Simulation summary

Q: What does transition-state theory on r2SCAN+rVV10 give for the reaction O-H* + Hf(NMe2)4 → O-Hf(NMe2)3* + HNMe2 (Hf(NMe2)4 = tetrakis(dimethylamido)hafnium) at a full inhibitor layer of 1-hexyne (bound by BuCCH + OH* → C6H9* + H2O; 5.0 per nm²) on amorphous HfO2 with 6.7 OH per nm² (1.19 nm² cell, gas at 10 Pa) (remark: not checked against measurements; from a constrained structure, not a true saddle; one patch of a glass that a learned potential made; the final products' energy is unknown; with estimated vibrations)?
A: The log10(r_net / s⁻¹) per site at 150 °C, competing reactions neglected is -61.2, the log10(r_net / s⁻¹) per site at 250 °C, competing reactions neglected is -50.5 and the log10(r_net / s⁻¹) per site at 350 °C, competing reactions neglected is -43.3.